DFT results

According to r2SCAN meta-GGA, TiFe2Pd9 (P4/mmm) has a mean Bader basin volume (Ti) of 9.5 Å³, a mean Bader basin volume (Fe) of 10.9 Å³ and a mean Bader basin volume (Pd) of 15.9 Å³. At the r2SCAN+rVV10 level, Rb2Se2S (Cmc2_1) shows a mean Bader basin volume (Rb) of 28.8 Å³, a mean Bader basin volume (Se) of 38.1 Å³ and a mean Bader basin volume (S) of 28.5 Å³. According to r2SCAN meta-GGA, Hf3Zr2Mn (Cmmm) has a mean Bader basin volume (Hf) of 20.1 Å³, a mean Bader basin volume (Zr) of 20.9 Å³ and a mean Bader basin volume (Mn) of 20.8 Å³. At the r2SCAN meta-GGA level, Mg2AgZn6 (C2/m) shows a mean Bader basin volume (Mg) of 6.8 Å³, a mean Bader basin volume (Ag) of 28.3 Å³ and a mean Bader basin volume (Zn) of 17.3 Å³. At the r2SCAN meta-GGA level, Ca2Ir3AuGe4 (P-4m2) shows a mean Bader basin volume (Ca) of 13.3 Å³, a mean Bader basin volume (Ir) of 24.2 Å³, a mean Bader basin volume (Au) of 22.0 Å³ and a mean Bader basin volume (Ge) of 15.9 Å³. According to r2SCAN meta-GGA, LaMg4Ru (Pmma) has a mean Bader basin volume (La) of 28.6 Å³, a mean Bader basin volume (Mg) of 14.1 Å³ and a mean Bader basin volume (Ru) of 53.7 Å³. At the r2SCAN meta-GGA level, BiOF (Pbcm) shows a mean Bader basin volume (Bi) of 18.1 Å³, a mean Bader basin volume (O) of 11.3 Å³ and a mean Bader basin volume (F) of 14.9 Å³. At the r2SCAN+rVV10 level, Rb3Tl3CaCl8 (R-3m) shows a mean Bader basin volume (Rb) of 28.0 Å³, a mean Bader basin volume (Tl) of 32.8 Å³, a mean Bader basin volume (Ca) of 13.2 Å³ and a mean Bader basin volume (Cl) of 35.1 Å³. At the r2SCAN meta-GGA level, Mg14NiSn (P-6m2) shows a mean Bader basin volume (Mg) of 12.1 Å³, a mean Bader basin volume (Ni) of 49.2 Å³ and a mean Bader basin volume (Sn) of 52.2 Å³. According to r2SCAN+U, Mn6(P3O10)(P2O7)2 (P2_1/m) has a mean Bader basin volume (Mn) of 10.1 Å³, a mean Bader basin volume (P) of 2.8 Å³ and a mean Bader basin volume (O) of 14.7 Å³. At the r2SCAN meta-GGA level, Ca2InGaS5 (Cmc21) shows a mean Bader basin volume (Ca) of 13.9 Å³, a mean Bader basin volume (In) of 15.2 Å³, a mean Bader basin volume (Ga) of 11.8 Å³ and a mean Bader basin volume (S) of 28.0 Å³. According to r2SCAN meta-GGA, Sr3Nb2O8 (R-3m) has a mean Bader basin volume (Sr) of 17.2 Å³, a mean Bader basin volume (Nb) of 11.1 Å³ and a mean Bader basin volume (O) of 16.2 Å³. At the r2SCAN meta-GGA level, NbMoRu (P4/nmm) shows a mean Bader basin volume (Nb) of 13.4 Å³, a mean Bader basin volume (Mo) of 16.6 Å³ and a mean Bader basin volume (Ru) of 17.7 Å³. At the r2SCAN meta-GGA level, ZnCrO4 (Cmcm) shows a mean Bader basin volume (Zn) of 8.6 Å³, a mean Bader basin volume (Cr) of 7.2 Å³ and a mean Bader basin volume (O) of 14.0 Å³. At the r2SCAN+U level, CoPO4·H2O (C2/c) shows a mean Bader basin volume (Co) of 7.8 Å³, a mean Bader basin volume (H) of 1.4 Å³, a mean Bader basin volume (P) of 2.7 Å³ and a mean Bader basin volume (O) of 14.7 Å³. At the r2SCAN meta-GGA level, MgPd14Al (P4/mmm) shows a mean Bader basin volume (Mg) of 5.2 Å³, a mean Bader basin volume (Pd) of 16.1 Å³ and a mean Bader basin volume (Al) of 6.9 Å³. At the r2SCAN meta-GGA level, Ta2RhIrSn2 (Pm) shows a mean Bader basin volume (Ta) of 15.7 Å³, a mean Bader basin volume (Rh) of 21.5 Å³, a mean Bader basin volume (Ir) of 24.5 Å³ and a mean Bader basin volume (Sn) of 20.1 Å³. At the r2SCAN meta-GGA level, Ba2Ga7Si (P-4m2) shows a mean Bader basin volume (Ba) of 25.8 Å³, a mean Bader basin volume (Ga) of 21.0 Å³ and a mean Bader basin volume (Si) of 23.0 Å³. According to r2SCAN meta-GGA, PuAgCd (P-6m2) has a mean Bader basin volume (Pu) of 22.6 Å³, a mean Bader basin volume (Ag) of 22.3 Å³ and a mean Bader basin volume (Cd) of 22.2 Å³. At the r2SCAN+rVV10 level, C3H9HgI3S (P2_1/c) shows a mean Bader basin volume (Hg) of 26.6 Å³, a mean Bader basin volume (C) of 11.1 Å³, a mean Bader basin volume (H) of 6.4 Å³, a mean Bader basin volume (S) of 18.9 Å³ and a mean Bader basin volume (I) of 49.7 Å³. At the r2SCAN meta-GGA level, Ta2MoIr (P4/mmm) shows a mean Bader basin volume (Ta) of 13.7 Å³, a mean Bader basin volume (Mo) of 16.7 Å³ and a mean Bader basin volume (Ir) of 21.1 Å³. According to r2SCAN+rVV10, C6H5F4NO3S (P21/c) has a mean Bader basin volume (C) of 9.4 Å³, a mean Bader basin volume (H) of 5.4 Å³, a mean Bader basin volume (O) of 17.8 Å³, a mean Bader basin volume (N) of 9.0 Å³, a mean Bader basin volume (S) of 4.8 Å³ and a mean Bader basin volume (F) of 14.8 Å³. According to r2SCAN+rVV10, PoBr (C2/m) has a mean Bader basin volume (Po) of 33.0 Å³ and a mean Bader basin volume (Br) of 36.2 Å³. According to r2SCAN meta-GGA, Ba2CaBiO6 (Fm-3m) has a mean Bader basin volume (Ba) of 24.5 Å³, a mean Bader basin volume (Ca) of 10.7 Å³, a mean Bader basin volume (Bi) of 11.7 Å³ and a mean Bader basin volume (O) of 15.1 Å³. According to r2SCAN meta-GGA, SrRhPF (P4/nmm) has a mean Bader basin volume (Sr) of 17.0 Å³, a mean Bader basin volume (Rh) of 17.5 Å³, a mean Bader basin volume (P) of 21.5 Å³ and a mean Bader basin volume (F) of 14.1 Å³. According to r2SCAN meta-GGA, EuAg2InS4 (I-42m) has a mean Bader basin volume (Ag) of 20.7 Å³, a mean Bader basin volume (Eu) of 20.0 Å³, a mean Bader basin volume (In) of 16.9 Å³ and a mean Bader basin volume (S) of 25.5 Å³. At the r2SCAN meta-GGA level, BaCa3Rh (Imm2) shows a mean Bader basin volume (Ba) of 37.8 Å³, a mean Bader basin volume (Ca) of 30.2 Å³ and a mean Bader basin volume (Rh) of 58.7 Å³. According to r2SCAN+rVV10, C7H7ClCoN2O4 (C2/c) has a mean Bader basin volume (Co) of 9.7 Å³, a mean Bader basin volume (C) of 7.8 Å³, a mean Bader basin volume (O) of 14.4 Å³, a mean Bader basin volume (N) of 11.0 Å³, a mean Bader basin volume (H) of 5.6 Å³ and a mean Bader basin volume (Cl) of 34.1 Å³. At the r2SCAN meta-GGA level, Sc5TiIn2 (Amm2) shows a mean Bader basin volume (Sc) of 15.3 Å³, a mean Bader basin volume (Ti) of 26.2 Å³ and a mean Bader basin volume (In) of 38.0 Å³. According to r2SCAN+rVV10, Sr2GaBiSb (Pmmn) has a mean Bader basin volume (Sr) of 21.6 Å³, a mean Bader basin volume (Ga) of 25.2 Å³, a mean Bader basin volume (Bi) of 46.7 Å³ and a mean Bader basin volume (Sb) of 52.4 Å³. According to r2SCAN+rVV10, C13H14FNO2S2Si (P-1) has a mean Bader basin volume (N) of 16.2 Å³, a mean Bader basin volume (H) of 6.8 Å³, a mean Bader basin volume (Si) of 4.5 Å³, a mean Bader basin volume (C) of 12.2 Å³, a mean Bader basin volume (O) of 18.3 Å³ and a mean Bader basin volume (S) of 15.6 Å³. At the r2SCAN+U level, Sr2MoO4 (Pbca) shows a mean Bader basin volume (Sr) of 16.9 Å³, a mean Bader basin volume (Mo) of 10.1 Å³ and a mean Bader basin volume (O) of 14.4 Å³.